First-principles data

Task: estimate the DFT-r2SCAN result for PrAl3(BO3)4 (space group R32).
Answer: formation enthalpy -3.06 eV atom⁻¹

Task: estimate the DFT-r2SCAN result for Ti5C4O (space group R-3m).
Answer: mass density 4.99 g/cm³, decomposition energy (negative if stable) 38 meV/atom, E_coh 7.04 eV atom⁻¹ and total DOS at the Fermi energy 0.42 per eV per atom